Computed values

| formula | space group | method | dNN(Ni–Cu) [Å] | dNN(Ni–Ga) [Å] | dNN(Y–Ni) [Å] |
|---|---|---|---|---|---|
| GaCu2NiY | Imm2 | DFT (r2SCAN) | 2.35 | 2.39 | 2.97 |